Calculated properties

Within PBEsol ΔSCF on r2SCAN+rVV10 geometries, an F atom (in F4H3MoN2; bonded to Mo; accepting an H bond from N) of the adsorbed product of the step N-MoF5* + N2H4 → N-MoF4(NHNH2)* + HF (earlier: MoF6 binds at N-H and loses F as HF) on β-Si3N4 (0001) with surface densities of 6.0 nm⁻² for NH2 and 6.0 nm⁻² for NH (at a coverage of 0.67/nm²) (remark: not checked against measurements; the product may have lower forms) is found to have a F 1s core-level shift with respect to Mo-bound F in gaseous MoF6 of -5.91 eV. Within r2SCAN-D4/SMD//B3LYP-D4, the aqueous oxidation of the Ge-Si bond of GeH(SiH3)F-SiH3 (a cluster model of SiGe) by H2O2 (3 further explicit waters, etchant at 1 mol/L, multistep oxidation) (remark: this method missed its lab check; the change with temperature is unreliable; ωB97M-V's barriers for Ge and SiGe are far above those from measured etch rates) is found to have a log10(k_Eyring/s⁻¹) per bond at 80 °C with 1 mol/L etchant of -1.4. BaMo3Se3 (P6_3/m, hexagonal) (at the r2SCAN equilibrium geometry) was studied in LAK + Boltzmann transport with a constant mean free path (remark: the same calculation in r2SCAN missed its lab check; the mean Hall coefficient's sign depends on the scattering that is assumed; may not be converged; so anisotropic that a polycrystal's value can lie far from the mean; numerically unsure, as it hardly conducts in one direction), where its ordinary Hall coefficient for B ∥ a and ωcτ ≪ 1 at 295 K (RH < 0 for electrons) equals -9.06 ×10⁻¹⁰ m³/C, its low-field ordinary RH (295 K, H ∥ c) equals -204 ×10⁻¹⁰ m³/C and its orientationally averaged weak-field ordinary Hall coefficient at 295 K equals -74.1 ×10⁻¹⁰ m³/C. Within r2SCAN on r2SCAN+rVV10 geometries, a C atom (bonded to 3 H and Si) of gaseous tris(dimethylamino)(methyl)silane (SiMe(NMe2)3) (single molecule in vacuum) is found to have an initial-state Bader charge of C (no core hole) of -0.66 e and a Bader charge of C with the core hole (hole charge included) of -1.38 e. Within r2SCAN, the 10 non-hydroxyl O atoms (those within 4 Å of the defect) at interstitial H (charge +1; as a hydroxyl; nearest metals Ga at 2.4 Å, Ga at 2.5 Å, Ga at 2.5 Å, Zn at 2.6 Å and Zn at 2.7 Å) in amorphous Ga-Zn mixed oxide with a molar Ga-to-Zn ratio of 1:1 (remark: not checked against measurements; a learned potential made the glass; without the cell's charged background, about 0.2 eV higher per unit of positive charge) is found to have an average O 1s XPS binding-energy shift (initial-state approximation, referenced to the same atoms without the defect) of 0.25 eV. Within r2SCAN-D4//ωB97X-D3(BJ), gaseous Ni(iPr-amd) (name: (N,N'-diisopropylacetamidinato)nickel) (remark: not checked against measurements; lacks the spin-orbit correction) is found to have an adiabatic electron affinity including structural rearrangement of the anion of 0.54 eV. Al randomly substituted for Zr in ZrN (Fm-3m, cubic) (defect-to-lattice-site ratio 5.8:100, corresponding to 12% of the zirconium positions) was studied in PBEsol, where its smallest nearest-neighbour separation between aluminum atoms equals 3.01 Å, its shortest Al–Zr distance equals 3.06 Å, its shortest Al–N distance equals 2.01 Å, its smallest nearest-neighbour separation between zirconium atoms equals 3.14 Å, its shortest Zr–N distance equals 2.23 Å and its smallest nearest-neighbour separation between nitrogen atoms equals 2.82 Å. The reaction O-H* + O-GaMe2* → (O)2GaMe* + CH4 (later ligand exchange; following O-H* + GaMe3 → O-GaMe2* + CH4; the grafted Ga is bonded to one O and one OH of the surface) on hydroxylated beta-Ga2O3 (010) surface with 5.8 terminal and 5.8 bridging OH groups per square nanometre (cell cross-section 1.37 nm² parallel to the surface) was studied in transition-state theory on rev-vdW-DF2//r2SCAN+rVV10 (remark: r2SCAN+rVV10 missed its lab check on barriers), where its base-10 logarithm of the barrier-crossing rate constant in s⁻¹ at 100 °C equals 4.8, its base-10 logarithm of the barrier-crossing rate constant in s⁻¹ at 200 °C equals 6.7, its base-10 logarithm of the barrier-crossing rate constant in s⁻¹ at 300 °C equals 7.9 and its base-10 logarithm of the barrier-crossing rate constant in s⁻¹ at 400 °C equals 8.8.